Computed values

According to RPBE//rev-vdW-DF2, CO2 adsorbed on Si-terminated IrSi(011) (axes b < a < c) (remark: the same calculation in rev-vdW-DF2 missed its lab check) has an adsorption energy ΔE_ads (exothermic negative) of -0.30 eV and a formation energy relative to H2O(g), CH4(g) and H2(g) of 1.72 eV.
According to r2SCAN meta-GGA, the vacancy-gold pair (VTi–AuTi) in alpha-titanium (in the lowest-energy configuration along its migration path) (remark: a rival form or path lies close; the same calculation in PBEsol missed its lab check) has a P_min, lowest principal value of the elastic dipole tensor Pij (P > 0 for expansion) of -6.8 eV, a middle principal value of the elastic dipole tensor Pij (positive = expands the crystal) of -4.6 eV and a largest principal value of the elastic dipole tensor (positive for lattice expansion) of -4.1 eV.
At the rev-vdW-DF2 level, CH2C(C)O* on Rh(111) (remark: this method missed its lab check) shows a formation energy relative to CH4(g), H2O(g) and H2(g) of 3.77 eV.
According to transition-state theory on ωB97M-V//r²SCAN+rVV10, the reaction Ru(chd)(CO)2* + H2 → Ru(chd)(CO)2(H2) (which leaves the surface) on amorphous SiO2 with 4.1 OH per nm², carrying the product of Ru(chd)(CO)3 → Ru(chd)(CO)2* + CO (1.45 nm² cell, gas at 10 Pa) (remark: not checked against measurements; a higher saddle may lie on the way; one patch of a glass that a learned potential made; the precursor's own reaction is doubtful; the slab has a lower form) has a base-10 logarithm of the per-site net rate in s⁻¹ at 150 °C, assuming no competing reactions of 1.6, a base-10 logarithm of the per-site net rate in s⁻¹ at 250 °C, assuming no competing reactions of 2.2, a base-10 logarithm of the per-site net rate in s⁻¹ at 350 °C, assuming no competing reactions of 2.6 and a base-10 logarithm of the per-site net rate in s⁻¹ at 450 °C, assuming no competing reactions of 2.9.
At the r²SCAN+rVV10 level, a short-circuited thin-film capacitor of (001)-oriented P4mm PbZr0.5Ti0.5O3 contacted by the SrO planes of two SrIrO3(001) electrodes (17 cation planes thick, ending in (Zr,Ti)O2, ordered alloy, cubic perovskite SrIrO3 strained to fit the film, abrupt single-domain model, planes counted from the interface that the polarization points away from) (remark: not checked against measurements) shows a layer-averaged cation Bader charge (cation layer 13) of 2.47 e, a layer-averaged cation Bader charge (cation layer 14) of 1.41 e, a layer-averaged cation Bader charge (cation layer 15) of 2.47 e, a layer-averaged cation Bader charge (cation layer 16) of 1.40 e and a layer-averaged cation Bader charge (cation layer 17) of 2.44 e.
At the ωB97M-V//ωB97X-D3(BJ) level, the gas-phase ion-pair formation e⁻ + iPr → CMe2⁺ + H⁻ + e⁻ (parent molecule: isopropyl radical) (remark: not checked against measurements) shows a thermochemical threshold at 0 K of 11.08 eV.
At the rev-vdW-DF2 level, the reaction Ir(acac)3(g) + 9/8 AlH3(N(CH3)3)(g) → Ir(s) + 9/8 AlH2(acac)(g) + 15/4 CH3CHO(g) + 33/16 C2H4(g) + 9/8 HCN(g) (acac: acetylacetonate) (remark: this method missed its lab check, putting depositions too far uphill) shows an electronic reaction energy ΔEr of 2.58 eV, a reaction free energy at 200 °C with each gas at 1 bar of -2.97 eV, a reaction free energy at 300 °C with each gas at 1 bar of -4.01 eV and a reaction free energy at 400 °C with each gas at 1 bar of -5.04 eV.
According to RPBE//r²SCAN+rVV10, the reaction H2O → OH* + H* (dissociative adsorption) on bare Mo(110) surface (1.12 nm² supercell) (remark: not checked against measurements) has an adsorption energy before reaction (negative if bound) of -0.29 eV and an energy of reaction, from isolated reactants to product of -1.43 eV.
According to DFT-LDA, w-Al0.67Sc0.33N:La with La at 12.5% of cation sites (fully relaxed Al26Sc16La6N48 supercell, one special quasi-random structure) has an open-circuit longitudinal sound velocity along the c axis of 7.55 km/s.
According to transition-state theory on optB88-vdW//r²SCAN+rVV10, TaCl5 adsorbed on a-Si3N4 with 4.3 NH2/nm² and 4.3 NH/nm² (surface cell area 1.16 nm²) (remark: not checked against measurements; includes a surface proton's move; one patch of a glass that a learned potential made; the slab has a lower form) has an Arrhenius activation energy Ea,des for desorption of the intact molecule, T = 250 °C of 1.91 eV, a log10[k_des,mol (s⁻¹)] at 150 °C of -4.3, a log10[k_des,mol (s⁻¹)] at 250 °C of 0.0, a log10[k_des,mol (s⁻¹)] at 350 °C of 3.0 and a log10[k_des,mol (s⁻¹)] at 450 °C of 5.1.
According to r²SCAN+rVV10, O-adsorbed diamond(100) (θ = 23.7 O/nm², clean starting surface: 2×1, symmetric dimers) (1.01 nm² supercell) (remark: a rebuilt layer, which a real surface needn't reach; r2SCAN+rVV10's magnetism here may be an artefact) has a broken back-bond count per simulation cell of 20.
At the r2SCAN meta-GGA level, the vacancy-aluminum pair (VO–AlLa) in A-type lanthanum sesquioxide (global-minimum configuration found for each charge state) (remark: not checked against measurements) shows a relaxation volume ΔV_rel of the 0 charge state of -1.9 Å3, a biaxial strain coefficient of the formation energy, (001) plane, tensile strain positive, charge state q = 0 of 191 meV/%, a lowest slope of formation energy vs. tensile strain among defect orientations, uniaxial stress along [100], charge 0 of 34 meV/% and a rate of change of the formation energy with uniaxial-stress tensile strain along [100], q = 0, highest value over orientations of 42 meV/%.